DFT results

Calculations on tetragonal Ag2MnSnS4 (I-42m, #121) (+1% biaxial strain in the (001) plane) with revPBE yield a magnetic moment per atom of 0.62 μ_B/atom. Calculations on monoclinic Na2Ag3Cl5 (C2/m, #12) (-2% biaxial strain in the (100) plane) with PBEsol yield an energy relative to the unstrained structure of 2.402 meV/atom and an average in-plane normal stress (+ tensile, − compressive) of -0.922 GPa. With PBE, we obtain for orthorhombic La3MnNi2Si7 (Amm2, #38) a largest atomic spin magnetic moment of 2.390 μB. With AM05, we obtain for hexagonal CuBr (P63mc, #186) (on the lattice of CuCl) a computed minimum vertical band gap of 1.436 eV. When unstrained CuBr (cubic, F-43m) is measured, the band gap is 2.94 eV (293 K).